Computed values

sulfur hexafluoride (SF6) (No. 229), pressurized to 6 GPa / MN15-L / mean electron effective mass: 0.62 electron masses
B3InN2P2 (No. 25), ε_biax = -1.5% in the (010) plane / rev-vdW-DF2 / calculated band gap: 0.00 eV
CdHfMg2 (No. 123) / r2SCAN / volume: 20.9 Å³ per atom
Ti4CdC2As (P-6m2) / SevenNet-0 (machine-learned potential) / elastic constant C44: 53.93 GPa / Poisson's ratio (Hill average): 0.313 / longitudinal speed of sound in a polycrystal: 5.766 km/s / transverse speed of sound in a polycrystal: 3.007 km/s / elastic Debye temperature: 411.0 K
Fe2PtCu8 (C2/m) / PET-OMat-S (machine-learned potential) (remark: without LO-TO splitting) / highest zone-center phonon frequency: 245 cm⁻¹
CoNi4Al5 (P3m1) / LDA / density of states within about 0.2 eV of the Fermi level: 0.686 states/eV per atom / spin polarisation near the Fermi level: -20.93 % / largest spin moment on one atom: 0.891 μB
CsNa2OSe3Ta (No. 8), pressurized to 1 GPa / RS-DDH / calculated band gap: 4.22 eV
CrTaTi (No. 74) / MACE-MPA-0 (machine-learned potential) / shear modulus (Hill average): 52.23 GPa / Young's modulus (Hill average): 141.9 GPa / Poisson's ratio (Hill average): 0.359 / longitudinal speed of sound in a polycrystal: 4.839 km/s / transverse speed of sound in a polycrystal: 2.272 km/s / elastic Debye temperature: 306.3 K
Al4Co3Rh (No. 123), uniaxial strain ε = +2.25% along [001] / MACE-MPA-0 (machine-learned potential) / energy relative to the unstrained cell: 3.715 meV/atom / uniaxial stress, positive in tension: 4.253 GPa
Pd3Si4Y2Zn (No. 115) / r2SCAN / volume: 17.1 Å³ per atom
Hg4PbS3Se2 (No. 107) / PET-OMAD-S (machine-learned potential) / volume: 22.5 Å³ per atom
Hf3Sn2 (No. 127) / PBEsol / formation energy: -0.39 eV per atom
Hf2V2C3N (R-3m) / HSE06 / elastic constant C33: 545.8 GPa / elastic constant C44: 216.8 GPa / Poisson's ratio (Hill average): 0.210 / longitudinal speed of sound in a polycrystal: 7.430 km/s / transverse speed of sound in a polycrystal: 4.502 km/s / elastic Debye temperature: 678.8 K
Cu2HfP2 (No. 164) / optB88-vdW / density of states within about 0.2 eV of the Fermi level: 0.124 states/eV per atom
ordered Sn0.4375Ge0.4375Si0.125 (No. 156), ε_biax = -3% in the (10-10) plane / SOGGA / volume: 26.0 Å³ per atom
Fe4CoIn2 (R-3m) / PBEsol+DMFT / largest lasting moment of a d shell in the paramagnet: 2.161 μB / largest instantaneous moment of a d shell: 2.518 μB
IrCo2 (P-3m1), +2.4% biaxial strain in the (0001) plane / PBEsol / lattice constant a: 2.660 Å / lattice constant c: 6.057 Å / density: 13.87 g/cm³ / mean distance to the nearest neighbour: 2.486 Å / shortest distance from Ir to its first shell of neighbours: 2.588 Å / longest distance from Ir to its first shell of neighbours: 2.660 Å
Ir2MnSn (No. 225) / MS-PBEl / formation energy: -0.22 eV per atom
CCl6Sr6Te (No. 123) / optB86b-vdW / formation energy: -1.88 eV per atom
Ga2GeTe (No. 39) / r2SCAN (remark: doubtful) / hole mass (harmonic mean over directions): 0.239 m_e
Y2PdCu3Ga4 (P-4m2) / PBEsol+DMFT / largest lasting moment of a d shell in the paramagnet: 0.018 μB / largest instantaneous moment of a d shell: 0.737 μB / mass enhancement of the quasiparticles: 1.003
MnTiCl6 (R-3) / TASK / calculated band gap: 1.90 eV
A-lanthana, ε_biax = +2% in the (11-20) plane / LDA / energy relative to the unstrained cell: 6.486 meV/atom / mean in-plane stress, positive in tension: 3.218 GPa
HgPb3Te4 (No. 1), P1 chemical order, 46% hetero-pairs / ωB97X / calculated band gap: 3.86 eV